## PtAl2 (space group Fm-3m), fluorite-type structure, in shear on (111) along [11-2], other stresses relaxed
RPBE results
remark: not checked against measurements; in r2SCAN an instability sets in before the peak
engineering shear strain γ at the ideal shear strength: 31.5 %

## Ti5Si3 (titanium silicide) (space group #193), Mn5Si3-type, (01-10)[2-1-10] shear, other stress components relaxed
GGA-PBEsol results
remark: not checked against measurements
engineering shear strain γ at the ideal shear strength: 28 %

## HfB2 (hafnium boride) (space group #191), AlB2-type, (0001)[1-100] shear, other stress components relaxed
RPBE results
remark: not checked against measurements; in r2SCAN an instability sets in before the peak
engineering shear strain γ at the ideal shear strength: 26.2 %

## AlP (aluminum phosphide) (space group #216), pure shear stress on the (111) plane in the [1-10] direction
GGA-PBEsol results
remark: not checked against measurements
engineering shear strain γ at the ideal shear strength: 28 %

## Al3Sc intermetallic (space group #221), AuCu₃-type structure, shear strain on (111) in [-1-12], with all other stresses allowed to relax
r²SCAN results
remark: not checked against measurements; in r2SCAN an instability sets in before the peak
engineering shear strain γ at the ideal shear strength: 31.5 %

## V2AlC (vanadium aluminum carbide) (space group #194), MAX phase, (0001)[1-100] shear, other stresses relaxed
GGA-PBEsol results
remark: not checked against measurements
engineering shear strain γ at the ideal shear strength: 11.8 %

## Pd2Si (palladium silicide) (space group #189), Fe2P-type, (01-10)[0001] shear, other stress components relaxed
r²SCAN results
remark: not checked against measurements; in r2SCAN an instability sets in before the peak
engineering shear strain γ at the ideal shear strength: 16.7 %

## NbAl3 intermetallic (space group #139), D022 structure, shear on the (010) plane in the [100] direction, remaining stresses relaxed to zero
RPBE results
remark: not checked against measurements
engineering shear strain γ at the ideal shear strength: 25.8 %

## NiSi2 (nickel silicide) (space group #225), CaF2-type, under pure shear stress on (001) along [100]
r²SCAN results
remark: not checked against measurements
engineering shear strain γ at the ideal shear strength: 24.5 %

## VSi2 (space group P6222), C40 structure, in shear on (11-21) along [-12-1-3], other stresses relaxed
RPBE results
remark: not checked against measurements
engineering shear strain γ at the ideal shear strength: 21 %

## CoSi (cobalt silicide) (space group #198), B20 structure, (001)[010] slip system sheared, remaining stresses relaxed
RPBE results
remark: not checked against measurements
engineering shear strain γ at the ideal shear strength: 16.7 %

## MoP (molybdenum phosphide) (space group #187), WC-type, (0001)[2-1-10] shear, other stress components relaxed
RPBE results
remark: not checked against measurements; in r2SCAN an instability sets in before the peak
engineering shear strain γ at the ideal shear strength: 28 %